Simulation summary

Sc<sub>5</sub>As<sub>4</sub>Te in P6<sub>3</sub>/mmc, No. 194 by PBEsol -> rigidity modulus 55 GPa, E 136 GPa
MgCdTeS in R3m by r2SCAN+rVV10 -> rigidity modulus 16 GPa, E 43 GPa
Sc-Hf-Rh compound ScHfRh<sub>2</sub> in I4/mmm, No. 139 by r2SCAN -> rigidity modulus 41 GPa, E 114 GPa
Tl-Pb-Bi compound Tl<sub>3</sub>Pb<sub>4</sub>Bi in Pmna, No. 53 by r2SCAN+rVV10 -> rigidity modulus 9 GPa, E 25 GPa
HfOSe in P213 by r2SCAN -> rigidity modulus 61 GPa, E 161 GPa
neodymium gallium carbide (NdGaC) in C2/m, No. 12 by r2SCAN -> rigidity modulus 54 GPa, E 134 GPa
Y2ZrO5 in P21/c by r2SCAN -> rigidity modulus 78 GPa, E 201 GPa
aluminum zirconium nitride (AlZr<sub>3</sub>N<sub>2</sub>) in P6<sub>3</sub>/mmc, No. 194 by r2SCAN -> rigidity modulus 123 GPa, E 300 GPa
RhBi2 in P21/c by r2SCAN+rVV10 -> rigidity modulus 46 GPa, E 119 GPa
vanadium aluminum germanide (V<sub>6</sub>AlGe) in Pm-3, No. 200 by r2SCAN -> rigidity modulus 56 GPa, E 153 GPa
magnesium aluminate spinel by r2SCAN+U -> rigidity modulus 107 GPa, E 272 GPa [experiment: shear modulus 108.2 GPa (300 K), Young's modulus 250 GPa (ceramic)]
Y-Pd-Tl compound YPdTl in P-62m, No. 189 by r2SCAN -> rigidity modulus 29 GPa, E 78 GPa
Ag2HgGeTe3S in Cm by r2SCAN+rVV10 -> rigidity modulus 12 GPa, E 32 GPa
thallium iron molybdenum oxide (TlFeMo<sub>2</sub>O<sub>8</sub>) in Pnma, No. 62 by r2SCAN+U -> rigidity modulus 21 GPa, E 51 GPa
YTa3O9 in P21/m by r2SCAN -> rigidity modulus 114 GPa, E 290 GPa
Rh4SnSb in Cmcm by r2SCAN -> rigidity modulus 64 GPa, E 173 GPa